Simulation summary

We ran vdW-DF on Ti2N2O (Cmc21) (-4.5% uniaxial strain along [100]) and found that its computed minimum direct band gap is 2.118 eV.
When trigonal InGa5As3Sb3 (No. 156) is calculated with DFT-LDA, the ΔH_f is -0.16 eV/atom.
When InGa2As2Sb (Imm2) is calculated with GGA-PBEsol, the shear modulus (VRH average) is 31.59 GPa, the aggregate Young's modulus Y (VRH) is 80.03 GPa, the Voigt-Reuss-Hill Poisson ratio ν_VRH is 0.267, the calculated Vickers hardness (empirical relation) is 4.770 GPa, the polycrystalline longitudinal sound velocity is 4.238 km s⁻¹ and the polycrystalline shear wave velocity is 2.390 km s⁻¹.
When RuNiAl2 (Fm-3m) is calculated with r2SCAN meta-GGA, the volume per atom is 12.6 Å3/atom.
We ran GGA-PBE on monoclinic YGa5N6 (No. 8) and found that its average electron effective mass is 0.18 m_0.
When monoclinic Sn6CSi3 (No. 8) is calculated with r2SCAN meta-GGA, the density ρ is 5.226 g/cm³, the mean NN distance is 2.444 Å, the a-axis lattice constant is 22.05 Å, the cell length b is 4.083 Å, the c-axis length is 5.917 Å and the conventional unit cell angle β is 105.3 °.
We ran GGA-PBE on HfGeO4 (P21/m) and found that its ΔH_f is -2.49 eV/atom.
When orthorhombic CoPtFe2 (No. 47) is calculated with EAM (force field), the volume per atom is 11.9 Å3/atom.